Simulation summary

1. initially clean Cu(110) surface with Cl at a coverage of 11.2 × 10¹⁴ cm⁻², recoil ejection of Cu from the surface, kick along the outward normal to the Cu atom, which has 3 Cu-Cu and 3 Cu-Cl bonds to the surface and lies 0.84 Å below the highest atom, 0.72 nm² cell at 0 K: PBEsol on r2SCAN geometries (remark: the same calculation in r2SCAN missed its lab check on differences between elements' cohesive energies) frozen-atom removal energy (to take neutral Cu far away with every atom frozen) 5.24 eV
2. hydroxylated anatase TiO2(001), with 4.7 terminal OH per nm², recoil ejection of O from the surface, kick along the outward normal to the O atom, which has 2 O-Ti bonds to the surface and lies 1.62 Å below the highest atom, 1.28 nm² cell at 0 K: PBEsol on r2SCAN geometries (remark: not checked against measurements) frozen-atom removal energy (to take neutral O far away with every atom frozen) 9.25 eV
3. free-OH-terminated a-SiO2, reconstructed, then dosed with HCl at 2.8 nm⁻², recoil ejection of H from the surface, kick along the outward normal to the H atom and not to its ligands, which has 1 H-Cl bond to the surface or its ligands and lies 0.90 Å below the highest atom, 1.45 nm² cell at 0 K: PBEsol on r2SCAN geometries (remark: not checked against measurements; a learned potential made the glass) frozen-atom removal energy (to take neutral H far away with every atom frozen) 4.90 eV
4. bare p(2×2) buckled-dimer (100) surface of germanium modified by adding 6.3 HCl per square nanometer, recoil ejection of GeHCl2 from the surface, kick along the outward normal to the group GeHCl2 as a whole, which has 1 Ge-Ge bond to the surface and whose Ge lies 1.80 Å below the highest atom, 1.28 nm² cell at 0 K: RPBE on r2SCAN geometries (remark: the same calculation in r2SCAN missed its lab check on differences between elements' cohesive energies) frozen-atom removal energy (to take neutral GeHCl2 far away with every atom frozen) 1.60 eV
5. monoclinic ZrO2(-111), initially bare, with O replaced by 2 F at 0.8 per nm², recoil ejection of ZrF from the surface, kick along the outward normal to the group ZrF as a whole with ligands that it shared with its neighbours, which has 5 Zr-O, 1 Zr-F and 1 F-Zr bonds to the surface and whose Zr lies 1.15 Å below the highest atom, 1.33 nm² cell at 0 K: PBEsol on r2SCAN geometries (remark: not checked against measurements) frozen-atom removal energy (to take neutral ZrF far away with every atom frozen) 20.99 eV
6. Si(100)-(2×1), with one H on each dimer atom, then modified (H replaced by I: 5.1 per nm²), recoil ejection of I from the surface, kick along the outward normal to the I atom, which has 1 I-Si bond to the surface and is outermost, 1.18 nm² cell at 0 K: HSE06 on r2SCAN geometries (remark: the same calculation in r2SCAN missed its lab check on differences between elements' cohesive energies) frozen-atom removal energy (to take neutral I far away with every atom frozen) 2.88 eV
7. reconstructed clean β-Si3N4(0001), recoil ejection of Si from the surface, kick along the outward normal to the Si atom, which has 3 Si-N bonds to the surface and lies 0.66 Å below the highest atom, 1.50 nm² cell at 0 K: RPBE on r2SCAN geometries (remark: not checked against measurements) frozen-atom removal energy (to take neutral Si far away with every atom frozen) 12.21 eV
8. initially clean Mo(110) surface with Br at a coverage of 7.2 × 10¹⁴ cm⁻², recoil ejection of Br from the surface, kick along the outward normal to the Br atom, which has 3 Br-Mo bonds to the surface and is outermost, 0.84 nm² cell at 0 K: r2SCAN (remark: this method missed its lab check on differences between elements' cohesive energies) frozen-atom removal energy (to take neutral Br far away with every atom frozen) 3.74 eV
9. rearranged form of bare monoclinic HfO2(001), then modified (O replaced by 2 Br: 2.8 per nm²), recoil ejection of Br from the surface, kick along the outward normal to the Br atom, which has 1 Br-Hf bond to the surface and is outermost, 1.06 nm² cell at 0 K: RPBE on r2SCAN geometries (remark: not checked against measurements) frozen-atom removal energy (to take neutral Br far away with every atom frozen) 4.61 eV
10. clean amorphous InGaZnO4 after addition of HCl at 1.7 nm⁻², recoil ejection of Cl from the surface, kick along the outward normal to the Cl atom, which has 1 Cl-Ga bond to the surface and lies 0.61 Å below the highest atom, 1.16 nm² cell at 0 K: PBEsol on r2SCAN geometries (remark: not checked against measurements; a learned potential made the glass) frozen-atom removal energy (to take neutral Cl far away with every atom frozen) 4.44 eV
11. Si0.5Ge0.5(100)-(2×1) with one H per dimer atom plus 1.6 additional O per nm², recoil ejection of SiHO from the surface, kick along the outward normal to the group SiHO as a whole with ligands that it shared with its neighbours, which has 2 Si-Ge and 1 O-Si bonds to the surface and whose Si lies 1.36 Å below the highest atom, 1.22 nm² cell at 0 K: r2SCAN (remark: not checked against measurements) frozen-atom removal energy (to take neutral SiHO far away with every atom frozen) 7.45 eV
12. hydroxylated α-Al2O3(0001), with 5.1 terminal OH and 5.1 bridging OH per nm², recoil ejection of Al(OH) from the surface, kick along the outward normal to the group Al(OH) as a whole, which has 3 Al-O bonds to the surface and whose Al lies 2.31 Å below the highest atom, 1.37 nm² cell at 0 K: RPBE on r2SCAN geometries (remark: not checked against measurements) frozen-atom removal energy (to take neutral Al(OH) far away with every atom frozen) 9.58 eV
13. initially clean Al(111) surface with F at a coverage of 10.9 × 10¹⁴ cm⁻², recoil ejection of AlF from the surface, kick along the outward normal to the group AlF as a whole with ligands that it shared with its neighbours, which has 6 Al-Al and 1 F-Al bonds to the surface and whose Al lies 4.28 Å below the highest atom, 0.83 nm² cell at 0 K: r2SCAN+rVV10 on r2SCAN geometries (remark: the same calculation in r2SCAN missed its lab check on differences between elements' cohesive energies) frozen-atom removal energy (to take neutral AlF far away with every atom frozen) 4.80 eV
14. initially bare Ru(0001), then modified (added O: 15.9 per nm²), recoil ejection of O from the surface, kick along the outward normal to the O atom, which has 3 O-Ru bonds to the surface and is outermost, 0.76 nm² cell at 0 K: r2SCAN+rVV10 on r2SCAN geometries (remark: the same calculation in r2SCAN missed its lab check on differences between elements' cohesive energies) frozen-atom removal energy (to take neutral O far away with every atom frozen) 4.75 eV
15. MgO(100) with each replaced O exchanged for 2 Cl, 5.7 per nm², starting from the bare surface, recoil ejection of MgCl from the surface, kick along the outward normal to the group MgCl as a whole with ligands that it shared with its neighbours, which has 5 Mg-Cl and 1 Cl-Mg bonds to the surface and whose Mg lies 1.42 Å below the highest atom, 1.41 nm² cell at 0 K: HSE06 on r2SCAN geometries (remark: not checked against measurements) frozen-atom removal energy (to take neutral MgCl far away with every atom frozen) 7.68 eV
16. fluorinated bixbyite Y2O3(111), with 9.3 F per nm², recoil ejection of O from the surface, kick along the outward normal to the O atom, which has 3 O-Y bonds to the surface and lies 0.35 Å below the highest atom, 1.94 nm² cell at 0 K: RPBE on r2SCAN geometries (remark: not checked against measurements) frozen-atom removal energy (to take neutral O far away with every atom frozen) 9.37 eV